First-principles data

We ran transition-state theory on optB88-vdW//r2SCAN+rVV10 on the reaction O-H* + LaCp3 → O-La(C5H5)2* + CpH (LaCp3 = tris(cyclopentadienyl)lanthanum) at a full inhibitor layer of butanethiol (bound by BuSH + OH* → C4H9S* + H2O; 3.3 per nm²) on a-HfO2 with an OH site density of 6.7 sites/nm² (in-plane cell area 1.19 nm², pressure of the gas 10 Pa) (remark: not checked against measurements; one patch of a glass that a learned potential made; the inhibitors move aside, over an unknown barrier; with estimated vibrations) and found that its E_a(from adsorbed state, 250 °C) in the Arrhenius rate law is 1.70 eV, its decadic logarithm of the rate coefficient in s⁻¹ for reaction out of the adsorbed state at 250 °C is -3.3, its base-10 logarithm of the reverse rate coefficient in s⁻¹ at 250 °C is 9.1 and its log10 γ (γ = reaction probability per collision) at 250 °C is -9.3.
When the reaction [C7H7N]H* + Ru(EtCp)2 → [C7H7N]Ru(EtCp)* + EtCpH (Ru(EtCp)2 = bis(ethylcyclopentadienyl)ruthenium) at a full inhibitor layer of p-toluidine (bound by toluidine → C7H8N* + ½ H2; 4.0 per nm²), less one molecule per cell, on bare Cu(111) surface (surface cell area 1.48 nm²) is calculated with rev-vdW-DF2//r2SCAN+rVV10 (remark: not checked against measurements; a spectator ligand has slipped on or left its metal), the reaction energy from the separated reactants to the adsorbed products is 1.32 eV.
When the reaction Al(iBu)3 → Al(iBu)2* + iBu* (Al(iBu)3 = triisobutylaluminium) at a full inhibitor layer of butanethiol (bound by BuSH → C4H9S* + ½ H2; 5.7 per nm²), less one molecule per cell, on bare Ru(0001) (1.57 nm² cell, gas at 10 Pa) is calculated with transition-state theory on rev-vdW-DF2//r2SCAN+rVV10 (remark: not checked against measurements; from a constrained structure, not a true saddle; the final products' energy is unknown; with estimated vibrations), the log10 of the net rate per site in s⁻¹ at 150 °C, for this reaction in the absence of competing ones is -46.4, the log10 of the net rate per site in s⁻¹ at 250 °C, for this reaction in the absence of competing ones is -38.0 and the log10 of the net rate per site in s⁻¹ at 350 °C, for this reaction in the absence of competing ones is -32.3.
We ran rev-vdW-DF2//r2SCAN+rVV10 on the reaction MoCl5 → MoCl4* + Cl* at a full inhibitor layer of FC6H4NH2 (bound by FC6H4NH2 → C6H5NF* + ½ H2; 2.6 per nm²), less one molecule per cell, on bare Mo(110) (1.54 nm² cell) (remark: not checked against measurements; its electronic state is in doubt) and found that its E_TS relative to the separated reactants is -4.42 eV and its activation energy E_a referenced to the adsorbed state is 0.34 eV.
We ran transition-state theory on rev-vdW-DF2//r2SCAN+rVV10 on the reaction O-H* + AlHMe2 → O-AlHMe* + CH4 (AlHMe2 = hydridodimethylaluminium) on a-SiO2 with an OH site density of 4.1 sites/nm² (in-plane cell area 1.45 nm², pressure of the gas 10 Pa) (remark: this method missed its lab check on sticking probabilities; one patch of a glass that a learned potential made; the slab has a lower form) and found that its log10 of the net rate per site in s⁻¹ at 150 °C, for this reaction in the absence of competing ones is 4.5, its log10 of the net rate per site in s⁻¹ at 250 °C, for this reaction in the absence of competing ones is 4.5, its log10 of the net rate per site in s⁻¹ at 350 °C, for this reaction in the absence of competing ones is 4.4 and its log10 of the net rate per site in s⁻¹ at 450 °C, for this reaction in the absence of competing ones is 4.3.
We ran optB88-vdW//r2SCAN+rVV10 on the reaction N-H* + Rh(acac)3 → N-Rh(acac)2* + Hacac (Rh(acac)3 = tris(acetylacetonato)rhodium) on amorphous Si3N4 film surface with NH2 and NH site densities of 4.3 and 4.3 nm⁻², respectively (surface cell area 2.33 nm²) (remark: not checked against measurements; its edge-sharing tetrahedra may be unusually reactive; one patch of a glass that a learned potential made; the slab has a lower form) and found that its reaction energy from the separated reactants to the adsorbed products is -0.40 eV, its net reaction energy with reactants and products at infinite separation is 0.91 eV and its by-product desorption energy is 1.31 eV.
We ran transition-state theory on r2SCAN+rVV10 on bis(ethylcyclopentadienyl)ruthenium adsorbed on a full inhibitor layer of pentanenitrile (bound by BuCN → C5H8N* + ½ H2; 2.8 per nm²) on TiN (100), bare (surface cell area 1.78 nm²) (remark: not checked against measurements; with estimated vibrations) and found that its Arrhenius activation energy for molecular desorption (250 °C) is 0.75 eV, its log10(ν_des / s⁻¹) for desorption of the intact molecule at 250 °C is 18.2, its decadic logarithm of the molecular desorption rate constant in s⁻¹ at 150 °C is 9.3, its decadic logarithm of the molecular desorption rate constant in s⁻¹ at 250 °C is 11.0 and its decadic logarithm of the molecular desorption rate constant in s⁻¹ at 350 °C is 12.2.
We ran r2SCAN+rVV10 on tris(cyclopentadienyl)lanthanum adsorbed on a full inhibitor layer of butanethiol (bound by BuSH → C4H9S* + ½ H2; 6.1 per nm²), less one molecule per cell, on bare W(110) (1.48 nm² cell) (remark: the reference layer relaxed to a lower form) and found that its nearest-neighbor distance from the molecule's La to inhibitor H is 2.87 Å, its height of the precursor's La relative to the undisturbed layer's topmost non-H atom is 2.5 Å and its q_Bader of the adsorbed molecule is 0.00 e.